Calculated properties

| Crystal | Case | Theory | Remark | Harmonic wavenumber of the band's lowest mode [cm-1] | Harmonic wavenumber of the band's highest mode [cm-1] |
|---|---|---|---|---|---|
| amorphous SiO2 with 4.1 OH per nm² | band of the antisymmetric C-H stretch of CH3 bonded to O (6 modes per cell) at the reacting site before the step O-H* + O-Hf(OMe)3* → (O)2Hf(OMe)2* + MeOH (earlier: Hf(OMe)4 monomer binds at O-H and loses OMe as MeOH), 1.5 nm² cell | r2SCAN+rVV10 | such values missed their lab check in r2SCAN+rVV10; one small patch, and a learned potential made the glass | 3047 | 3066 |
| bare Ir(111) surface | band of the bend of CH bonded to two C and Ru (the 6th highest in wavenumber of 6 such; 3 modes per cell) at the reacting site after the step RuCp2 → Ru(C5H5)* + C5H5*, 1.0 nm² cell | r2SCAN+rVV10 | such values missed their lab check in r2SCAN+rVV10; the product may have lower forms | 800 | 822 |